DFT results

We ran ωB97M-V//ωB97X-D3(BJ) on gaseous V(O)Me (name: methyloxovanadium) (remark: not checked against measurements) and found that its IP_vert is 8.16 eV, its AIE is 7.80 eV, its E(neutral) − E(anion) with both at the neutral equilibrium geometry is 1.05 eV, its adiabatic electron affinity EA_ad is 1.17 eV and its first VDE of the corresponding monoanion is 1.26 eV.